Computed values

With DFT (r2SCAN), we obtain for an O atom (bonded to 2 In and 1 Ga; 3.09 Å from the defect) at an O vacancy (charge +2; the missing O was bonded to 3 Ga; nearest metals Ga at 2.2 Å, Ga at 2.5 Å, Ga at 2.6 Å, Ga at 2.8 Å and Ga at 3.1 Å) in amorphous In-Ga-O with In:Ga = 2:1 (remark: such values missed their lab check; a learned potential made the glass; the structure isn't a minimum in HSE06) a C_Q (e²qQ/h) of ¹⁷O of 5.43 MHz and a quadrupolar asymmetry parameter η_Q of 0.07. With HSE06 on r2SCAN geometries, we obtain for an O atom (bonded to 3 In; 2.67 Å from the defect) at interstitial H (charge -1; as H on metal; nearest metals In at 1.8 Å, In at 1.9 Å, Zn at 2.9 Å, In at 3.0 Å and In at 3.2 Å) in amorphous In-Zn-O with In:Zn = 2:1 (remark: such values missed their lab check; a learned potential made the glass; usually not the lowest form at this charge) a C_Q (e²qQ/h) of ¹⁷O of 4.82 MHz. Calculations on an O atom (bonded to 2 Ga and 1 Zn at 1.83 to 1.99 Å) in amorphous Ga-Zn oxide (Ga:Zn = 1:1) (defect-free, quenched sample 5) with DFT (r2SCAN) (remark: such values missed their lab check; a learned potential made the glass) yield a C_Q (e²qQ/h) of ¹⁷O of 4.66 MHz and a quadrupolar asymmetry parameter η_Q of 0.43. With HSE06 on r2SCAN geometries, we obtain for an O atom (bonded to 3 In and 1 Zn; 3.17 Å from the defect) at an O vacancy (charge 0; the missing O was bonded to 2 In and 2 Zn; nearest metals In at 1.5 Å, Zn at 1.9 Å, Zn at 2.4 Å, In at 2.5 Å and Zn at 2.9 Å) in amorphous In-Zn-O with In:Zn = 1:2 (remark: such values missed their lab check; a learned potential made the glass; includes a lasting rearrangement of the glass) a C_Q (e²qQ/h) of ¹⁷O of -3.80 MHz.